Calculated properties

At the r2SCAN+rVV10 level, (Li, Si)-codoped w-AlN with Li on 2.08% and Si on 4.17% of cation sites (fully relaxed, single Al45Si2LiN48 SQS) shows a mean Born effective charge of N (perpendicular to c) of -2.52 e and a mean Born effective charge of N (along c) of -2.68 e.
At the r2SCAN+rVV10 level, (Mg, Ti)-codoped w-AlN with Mg on 16.7% and Ti on 16.7% of cation sites ((0001) layer biaxially strained by -3%, one Al32Mg8Ti8N48 quasirandom cell, no configurational averaging) shows a mean Born effective charge of N (perpendicular to c) of -2.64 e and a mean Born effective charge of N (along c) of -2.77 e.
At the r2SCAN+rVV10 level, wurtzite AlN with Zn on 4.17% of the cation sites and Ta on 2.08% of the cation sites (stress-free, one quasi-random Al45Zn2TaN48 cell) shows a mean Born effective charge of N (perpendicular to c) of -2.54 e and a mean Born effective charge of N (along c) of -2.71 e.
According to r2SCAN+rVV10, wurtzite Al0.67Sc0.33N alloyed with La at 16.7% of the cation sites (fully relaxed, single Al24Sc16La8N48 SQS) has a mean Born effective charge of N (perpendicular to c) of -3.02 e and a mean Born effective charge of N (along c) of -3.13 e.
According to r2SCAN+rVV10, wurtzite Al0.75Sc0.25N with Gd on 16.7% of the cation sites (stress-free, one quasi-random Al28Sc12Gd8N48 cell) has a mean Born effective charge of N (perpendicular to c) of -2.85 e and a mean Born effective charge of N (along c) of -2.99 e.
At the r2SCAN+rVV10 level, (Li, Ta)-codoped w-AlN with Li on 4.17% and Ta on 4.17% of cation sites (fully relaxed, single Al44Li2Ta2N48 SQS) shows a mean Born effective charge of N (perpendicular to c) of -2.54 e and a mean Born effective charge of N (along c) of -2.73 e.
According to r2SCAN+rVV10, wurtzite AlN with Ca on 16.7% of the cation sites and Si on 16.7% of the cation sites ((0001) film at +1% biaxial strain, one quasi-random Al32Ca8Si8N48 cell) has a mean Born effective charge of N (perpendicular to c) of -2.61 e and a mean Born effective charge of N (along c) of -2.70 e.
According to r2SCAN+rVV10, wurtzite AlN with Mg on 4.17% of the cation sites and Ta on 2.08% of the cation sites (stress-free, one quasi-random Al45Mg2TaN48 cell) has a mean Born effective charge of N (perpendicular to c) of -2.54 e and a mean Born effective charge of N (along c) of -2.71 e.
According to r2SCAN+rVV10, wurtzite AlN with Zn on 25% of the cation sites and Sn on 25% of the cation sites (stress-free, one quasi-random Al24Zn12Sn12N48 cell) has a mean Born effective charge of N (perpendicular to c) of -2.60 e and a mean Born effective charge of N (along c) of -2.74 e.
According to r2SCAN+rVV10, (Mg, Hf)-codoped w-AlN with Mg on 8.33% and Hf on 8.33% of cation sites ((0001) layer biaxially strained by +3%, one Al40Mg4Hf4N48 quasirandom cell, no configurational averaging) has a mean Born effective charge of N (perpendicular to c) of -2.59 e and a mean Born effective charge of N (along c) of -2.85 e.
According to r2SCAN+rVV10, wurtzite GaN with Mg on 16.7% of the cation sites and Si on 16.7% of the cation sites (stress-free, one quasi-random Ga32Mg8Si8N48 cell) has a mean Born effective charge of N (perpendicular to c) of -2.59 e and a mean Born effective charge of N (along c) of -2.71 e.
According to r2SCAN+rVV10, (Mg, Ti)-codoped w-AlN with Mg on 8.33% and Ti on 8.33% of cation sites ((0001) layer biaxially strained by 0%, one Al40Mg4Ti4N48 quasirandom cell, no configurational averaging) has a mean Born effective charge of N (perpendicular to c) of -2.58 e and a mean Born effective charge of N (along c) of -2.78 e.